Simulation summary

With r2SCAN on r2SCAN+rVV10 geometries, we obtain for a surface Hf atom (bonded to 6 O, and to O of the adsorbate; 1.5 Å below the adsorbate-free surface's top heavy atom; one of 2 alike) beside the adsorbed product of the step O-H* + Hf(OtBu)4 → O-Hf(OtBu)3* + tBuOH on hydroxylated m-HfO2(-111) slab with 2.3 singly coordinated and 2.3 bridge-bonded OH groups per nm² of surface (adsorbate coverage of 0.76 per nm²) (remark: the product may have lower forms) a Bader charge of Hf (ground state) of 2.67 e, a Bader charge of Hf (with the core hole, counting its charge) of 2.82 e and a range of the initial-state Hf 4f7/2 shifts over the like atoms (highest less lowest) of 0.12 eV.